Calculated properties

formula; space group; case; theory; remark; result
tetragonal YScV2O8; I-4m2, no. 119; -; HSE06+BSE; -; "electron–hole binding energy of the lowest direct excitonic state 0.812 eV; BSE refractive index at 589 nm 2.232"
hexagonal Sc4InAl; P-6m2, no. 187; -; r²SCAN; -; "D(E) averaged from about 0.2 eV below to about 0.2 eV above EF 1.266 states/eV per atom; directionally averaged bare plasma frequency 3.036 eV; ab-plane unscreened plasma frequency 2.649 eV; intraband plasma frequency ωp (E ∥ c) 3.690 eV; direction-averaged ρλ 13.87 10⁻¹⁶ Ω m²; basal-plane ρλ 18.95 10⁻¹⁶ Ω m²"
CaCd2ZnSe4; R3m; -; DFT-LDA; without LO-TO splitting; highest Γ-point phonon frequency 264 cm^-1
cubic VFeCoGa; F-43m, no. 216; (001) in-plane biaxial strain of +1.6%; GGA-PBEsol; -; frequency of the lowest Γ-point optical mode (negative values denote imaginary frequencies) 197.4 cm^-1